| crystal | space group | case | theory | remark | defect formation energy [eV] |
|---|---|---|---|---|---|
| demicheleite-(Cl) (BiSCl) | Pnma | neutral Bi vacancy, 24-atom cell, from the pure elements | rev-vdW-DF2 | - | 3.14 |
| HfPtGa6 | R-3m | neutral native hafnium interstitial, 32-atom simulation cell, with respect to the elemental phases | HSE06 hybrid DFT | doubtful: it includes the strain energy of another functional's geometry | 0.24 |
| FeBiO4 | Cmmm | neutral bismuth-on-iron antisite defect, 24-atom simulation cell, with respect to the elemental phases | HSE06 hybrid DFT | doubtful: it includes the strain energy of another functional's geometry | 2.67 |
| SrMg2PtIn | I4mm | neutral indium-on-platinum antisite defect, 25-atom simulation cell, with respect to the elemental phases | vdW-DF2 | doubtful: it includes the strain energy of another functional's geometry | 2.38 |